Calculated properties

[HSE06 ΔSCF on r2SCAN+rVV10 geometries] surface-hydroxylated m-HfO2(-111) (2.3 OH_t and 2.3 OH_br per nm²), F atom (bonded to S; 2.6 Å above the adsorbate-free surface's top heavy atom) of intact adsorbed SF4, surface coverage 0.76 nm⁻² (remark: its lab check passed, but had no case like this; partly dissociated, with a bond stretched by over 18%; at best metastable, as a reacted form is lower): F 1s binding energy (referenced to the vacuum level of the adsorbate-free surface, calibrated to one measured line) = 692.47 eV